Computed values

Cu₂SbI (P3m1), fixed Cu₂SbBr cell
functional: DFT (LDA)
density of states within about 0.4 eV of the Fermi level: 0.396 states/eV per atom